| Formula | Symmetry | Theory | Result |
|---|---|---|---|
| MgTiAg2 | Fm-3m | r2SCAN | volume 18 Å³ per atom |
| tetragonal Ba2Zn3Ga5 | P-4m2 | r2SCAN | interband ε2 (0.5 eV) 71; interband ε2 (0.75 eV) 42; interband ε2 (1 eV) 26; interband ε2 (1.25 eV) 20; interband ε2 (1.5 eV) 22; interband ε2 (2 eV) 21 |